Crystal; Case; Functional; Remark; Formation energy at the energetically preferred site for a hydroxyl beside a pair of trapped electrons, net charge -1 [eV]
amorphous indium gallium magnesium oxide (In:Ga:Mg = 1:1:1 in atomic ratio) with interstitial hydrogen; EF at CBM, ½H2 as reference state, 154-atom structure no. 3; HSE; "a learned potential made the glass; not checked against measurements; includes a lasting rearrangement of the glass"; -0.15